formula  space group  case  functional  remark  result
orthorhombic Ga₄BPAs₄  Imm2, No. 44  -  r²SCAN  -  volume per atom 20 Å³ per atom
hexagonal MnAl₆Ge₂ (manganese aluminum germanide)  P6̄2m, No. 189  -  OFR2  -  volume per atom 16 Å³ per atom
TaCoSi  F-43m  -  LDA  -  theoretical direct band gap 1.578 eV
Pb4Sn2Se5Te  P3m1  at 4 GPa  PBEsol  -  volume per atom 27 Å³ per atom
orthorhombic intermetallic MoCu₃  Pmmn, No. 59  -  mBEEF  doubtful: it includes the strain energy of another functional's geometry  enthalpy of formation 0.4 eV atom⁻¹
MgNi4Zn3  P4/mmm  -  r²SCAN  -  C33 170.8 GPa; C44 115.4 GPa; Poisson's ratio (Hill) 0.302; isotropic aggregate V_P 5.476 km s⁻¹; transverse sound velocity v_t of the polycrystalline aggregate 2.914 km s⁻¹; Debye temperature from elastic constants 423.6 K
tetragonal CsLaSn₂O₆ (cesium lanthanum tin oxide)  P4/mmm, No. 123  uniaxial [001] strain of -1%  r²SCAN  -  average transverse strain 0.254 %
cubic intermetallic BaCuZn₃  Pm3̄m, No. 221  -  HSE06  -  Poisson's ratio (Hill) 0.264; isotropic aggregate V_P 3.616 km s⁻¹; transverse sound velocity v_t of the polycrystalline aggregate 2.047 km s⁻¹; Debye temperature from elastic constants 239.3 K
monoclinic C₆H₃F₃  C2/c, No. 15  -  rVV10  doubtful  directional harmonic mean hole mass ⟨1/m_h*⟩⁻¹ 5.012 m₀
orthorhombic intermetallic TaCoIrAl₅  Pmm2, No. 25  -  r²SCAN  -  volume per atom 14 Å³ per atom
orthorhombic Ti₂CoNiGe₂ (titanium cobalt nickel germanide)  Pmc2₁, No. 26  lattice fixed to that of Ti₂CoIrGe₂  mBEEF  -  theoretical bandgap 0.0 eV
CaGeTe2  Fd-3m  -  DD-PBE0  -  E_onset (α = 10 μm⁻¹) 2.148 eV; reflectivity at 589 nm 44.36 %; refractive index at a wavelength of 589 nm 4.968; absorption index k at 589 nm 0.310; refractive index at a wavelength of 193 nm 0.622; absorption index k at 193 nm 1.671